First-principles data

* InGaZnO4 in a low-density amorphous state at 5.53 g/cm³, O atom (bonded to 1 In, 1 Ga and 1 Zn; 2.77 Å from the defect) at interstitial H (charge -1; as H on metal; nearest metals In at 1.7 Å, Ga at 2.9 Å, In at 2.9 Å, Ga at 3.4 Å and Ga at 3.5 Å): LAK on r²SCAN geometries (remark: such values missed their lab check; a learned potential made the glass; usually not the lowest form at this charge; includes a lasting rearrangement of the glass) ¹⁷O quadrupole coupling constant (C_Q) 4.63 MHz
* breakup of the free negative ion MoO2ClBr⁻ into MoO2Br⁻ and Cl fragments: ωB97M-V//ωB97X-D3(BJ) (remark: not checked against measurements; a ground state's spin is unsure) energy of dissociation at 0 K 4.29 eV